Simulation summary

gaseous InCl2(NHtBu), name: (tert-butylamido)dichloroindium / ωB97M-V//ωB97X-D3(BJ) / anion relaxation energy (E_relaxed − E_neutral geometry) -1.40 eV
gaseous MoH2Cl2, name: dichlorodihydridomolybdenum / ωB97M-V//ωB97X-D3(BJ) / anion relaxation energy (E_relaxed − E_neutral geometry) -0.58 eV
gaseous Rh(C2H4)2, name: bis(ethylene)rhodium / ωB97M-V//ωB97X-D3(BJ) / anion relaxation energy (E_relaxed − E_neutral geometry) -0.04 eV
gaseous W(CO)2, name: dicarbonyltungsten / ωB97M-V//ωB97X-D3(BJ) (remark: spin-contaminated) / anion relaxation energy (E_relaxed − E_neutral geometry) -0.03 eV
gaseous Si2Br6, name: hexabromodisilane / ωB97M-V//ωB97X-D3(BJ) (remark: an electronic state is unsure) / anion relaxation energy (E_relaxed − E_neutral geometry) -1.41 eV
gaseous CoF4, name: cobalt tetrafluoride / ωB97M-V//ωB97X-D3(BJ) / anion relaxation energy (E_relaxed − E_neutral geometry) -0.41 eV
gaseous NiH(dmap), name: (1-dimethylamino-2-propoxo)hydridonickel / ωB97M-V//ωB97X-D3(BJ) / anion relaxation energy (E_relaxed − E_neutral geometry) -0.27 eV
gaseous ScCl, name: scandium monochloride / ωB97M-V//ωB97X-D3(BJ) (remark: a ground state's spin is unsure; spin-contaminated) / anion relaxation energy (E_relaxed − E_neutral geometry) -0.13 eV